r2SCAN on a learned potential's geometries gives an additional C atom in a-WN (mean over cells) (remark: a learned potential made the glass; too high, as those sites weren't relaxed in DFT) a median energy of its other sites above the most stable of 3.07 eV.